With GGA-PBEsol, we obtain for ordered Si0.125Ge0.875 in P3m1 a ρ_calc of 4.975 g/cc, a mean NN distance of 2.429 Å, a lattice constant a of 3.979 Å, a c lattice constant of 13.06 Å and an average nearest-neighbor distance at the 4-coordinate Si site of 2.416 Å.

Calculations on SiC3O8 in P3m1 with GGA-PBE yield a ρ_calc of 1.704 g/cc, a mean NN distance of 1.311 Å, a lattice constant a of 4.626 Å, a c lattice constant of 10.10 Å and an average nearest-neighbor distance at the 4-coordinate C site of 1.599 Å.

Calculations on ordered Sn0.5Si0.5C in P3m1 (ordered P3m1 structure with 38% unlike-atom pairs) with GGA-PBE yield a ρ_calc of 5.306 g/cc, a mean NN distance of 1.973 Å, a lattice constant a of 3.346 Å and a c lattice constant of 22.05 Å.

With GGA-PBEsol, we obtain for TaSiC2 in P3m1 a ρ_calc of 7.946 g/cc, a mean NN distance of 1.963 Å, a lattice constant a of 3.207 Å, a c lattice constant of 16.41 Å and an average nearest-neighbor distance at the 4-coordinate Ta site of 2.066 Å.

With PBE+D3(BJ), we obtain for ScB2As3 in P-3m1 a ρ_calc of 5.143 g/cc, a mean NN distance of 2.206 Å, a lattice constant a of 3.357 Å, a c lattice constant of 19.28 Å and an average distance from the Sc site to its first coordination shell of 2.634 Å.

Calculations on TaLaMg2O6 in C2/m with GGA-PBEsol yield a ρ_calc of 5.776 g/cc, a mean NN distance of 2.008 Å, a lattice constant a of 10.86 Å, a b of 5.337 Å, a c lattice constant of 5.194 Å and an angle β between the conventional lattice vectors a and c of 117.5 deg.

With rev-vdW-DF2, we obtain for Mn2PbGeO6 in P4mm a ρ_calc of 6.822 g/cc, a mean NN distance of 1.930 Å, a lattice constant a of 3.722 Å, a c lattice constant of 8.533 Å and an average distance from the Mn site to its first coordination shell of 1.844 Å.

Calculations on ordered AlP0.5Sb0.5 in R-3m with GGA-PBEsol yield a ρ_calc of 4.454 g/cc, a mean NN distance of 2.610 Å, a lattice constant a of 3.670 Å, a c lattice constant of 19.82 Å and an average nearest-neighbor distance at the 6-coordinate Al site of 2.696 Å.